Simulation summary

Formula & Space group & Case & Theory & Remark & Near-Fermi-level density of states (DOS, window half-width ≈ 0.4 eV) [states/eV per atom] \\
\hline
TaWTe$_{4}$ & No. 31 & - & DFT (PBE) & - & 0.369 \\
Si$_{5}$C$_{4}$Ge & No. 44 & boron atom occupying a carbon lattice site (site 1 of 2), 25% B-doped & TPSS & - & 0.083 \\
ScAgGe & No. 157 & neutral native scandium interstitial, 27 atoms/cell & DFT (PBEsol) & doubtful: a label or description may not fit the structure that was computed & 0.448 \\
CoNi2Si6 & P-3m1 & Al substituting for Si (next to 3 Co, 1 Ni and 6 Si), 1 in 24 & DFT (PBE) & - & 0.211 \\